DFT results

A freestanding sheet of TaMoS2Se2 (+2% biaxial strain in its plane) was studied in DFT-r2SCAN, where its electronic density of states near the Fermi level (within about 0.2 eV) equals 0.344 states/eV per atom.

GeSb2Te4 (space group R-3m) was studied in DFT (LDA), where its electronic density of states near the Fermi level (within about 0.2 eV) equals 0.317 states/eV per atom.

In (space group Pm-3m) was studied in DFT-PBEsol, where its electronic density of states near the Fermi level (within about 0.2 eV) equals 0.534 states/eV per atom and its ⟨vF⟩ equals 13.45 10⁵ m/s.

Within rev-vdW-DF2, CuSn3O4 (space group P4mm) (at 3 GPa) is found to have an electronic density of states near the Fermi level (within about 0.2 eV) of 0.214 states/eV per atom.

TiMoN2 (space group R-3m) was studied in DFT (LDA), where its electronic density of states near the Fermi level (within about 0.2 eV) equals 0.562 states/eV per atom and its ⟨vF⟩ equals 5.283 10⁵ m/s.

Within DFT-PBE, Fe2PtNi (space group P2/m) (+1.5% uniaxial strain along [010]) is found to have an electronic density of states near the Fermi level (within about 0.2 eV) of 0.920 states/eV per atom, a near-EF spin polarization of -60.88 %, a largest local magnetic moment (spin contribution) of 2.851 Bohr magnetons, a strain energy per atom of 1.767 meV atom⁻¹ and an applied uniaxial stress (σ > 0 for tension) of 2.461 GPa.

Pb5SiC2 (space group P3m1) (+1.5% biaxial strain in the (0001) plane, other dimensions held) was studied in DFT-r2SCAN, where its electronic density of states near the Fermi level (within about 0.2 eV) equals 0.479 states/eV per atom, its strain energy per atom equals 4.886 meV atom⁻¹ and its half-trace of the in-plane stress tensor (compression negative) equals 2.131 GPa.

Within DFT (LDA), Ni2Al (space group P-3m1) is found to have an electronic density of states near the Fermi level (within about 0.2 eV) of 0.516 states/eV per atom.

NiFe (space group R-3m) was studied in PW91, where its electronic density of states near the Fermi level (within about 0.2 eV) equals 0.906 states/eV per atom, its ⟨vF⟩ equals 3.452 10⁵ m/s, its near-EF spin polarization equals -64.24 % and its largest local magnetic moment (spin contribution) equals 2.587 Bohr magnetons. In the lab, Fe0.5Ni0.5 (alloy, Fm-3m) shows an ordered moment of 2.6 μB (for Fe, neutron diffraction and magnetometry).

Within DFT-PBEsol, RuNiSi4 (space group R-3m) (at 3 GPa) is found to have an electronic density of states near the Fermi level (within about 0.2 eV) of 0.342 states/eV per atom.

Within DFT-PBE, Ag3Cu2NiSn2 (space group Pmm2) is found to have an electronic density of states near the Fermi level (within about 0.2 eV) of 0.335 states/eV per atom.

Within rev-vdW-DF2, NbWSe3Te (space group P3m1) (+2% biaxial strain in the (0001) plane, other dimensions held) is found to have an electronic density of states near the Fermi level (within about 0.2 eV) of 0.521 states/eV per atom, a strain energy per atom of 9.738 meV atom⁻¹ and a half-trace of the in-plane stress tensor (compression negative) of 3.483 GPa.

Sn4TaGe3 (space group P3m1) was studied in DFT-PBE, where its electronic density of states near the Fermi level (within about 0.2 eV) equals 0.608 states/eV per atom.

Within DFT-PBEsol, Ni2PdIn3 (space group Cmmm) (at 6 GPa) is found to have an electronic density of states near the Fermi level (within about 0.2 eV) of 0.467 states/eV per atom.

A freestanding sheet of CuBr2 was studied in DFT-PBEsol (remark: doubtful), where its electronic density of states near the Fermi level (within about 0.2 eV) equals 0.931 states/eV per atom.

Within r²SCAN+D3(BJ), GeSi3C3Sn (space group Cm) is found to have an electronic density of states near the Fermi level (within about 0.2 eV) of 0.064 states/eV per atom.